{"formula": "a-SiO2 (4.1 F/nm²)", "case": "N atom (bonded to C and Mo; one of 2 alike) of intact adsorbed Mo(NtBu)2(NMe2)2, coverage 0.69 per nm²", "xc": "HSE06 ΔSCF on r²SCAN+rVV10 geometries", "remark": "its lab check passed, but had no case like this; one small patch, and a learned potential made the glass; the surface is metastable, as it has a lower form", "N 1s binding energy (referenced to the vacuum level of the adsorbate-free surface, calibrated to one measured line) [eV]": 403.30}
{"formula": "OH-terminated m-ZrO2(-111) (4.5 bridging OH nm⁻²)", "case": "N atom (bonded to N) of intact adsorbed N2O, coverage 0.75 per nm²", "xc": "HSE06 ΔSCF on r²SCAN+rVV10 geometries", "remark": "its lab check passed, but had no case like this; less sure, as electrons probably drifted into a level that the hole pulls down", "N 1s binding energy (referenced to the vacuum level of the adsorbate-free surface, calibrated to one measured line) [eV]": 407.33}